DFT results

Crystal & Space group & Functional & Atomic volume [Å³ per atom] \\
\hline
TaAu2 & P6/mmm & BEEF-vdW & 17.8 \\
CsTcF6 & #225 & SevenNet-0 (machine-learned potential) & 29.8 \\